interstitial H in amorphous In-Ga-Mg oxide (In:Ga:Mg = 1:1:1), 154-atom sample no. 5 by HSE06 + transition-state theory with r2SCAN prefactors (remark: a learned potential made the glass; the activation energy is too high, to judge by measurements on In-Ga-Zn oxides) → Ea of defect diffusion in charge state +1, 100–400 °C 1.95 eV, log₁₀(D₀ / cm² s⁻¹) for charge state +1, 100–400 °C 0.3
interstitial hydrogen in amorphous indium silicon zinc oxide (In:Si:Zn = 3:1:2), 145-atom sample no. 1 by DD-PBE0 + transition-state theory with r2SCAN prefactors (remark: a learned potential made the glass; the activation energy is too high, to judge by measurements on In-Ga-Zn oxides) → Ea of defect diffusion in charge state +1, 100–400 °C 1.29 eV, log₁₀(D₀ / cm² s⁻¹) for charge state +1, 100–400 °C -1.3
interstitial hydrogen in amorphous indium hafnium zinc oxide (In:Hf:Zn = 3:1:2), 145-atom sample no. 3 by HSE06 + transition-state theory with r2SCAN prefactors (remark: a learned potential made the glass; the activation energy is too high, to judge by measurements on In-Ga-Zn oxides) → Ea of defect diffusion in charge state +1, 100–400 °C 1.25 eV, log₁₀(D₀ / cm² s⁻¹) for charge state +1, 100–400 °C -1.6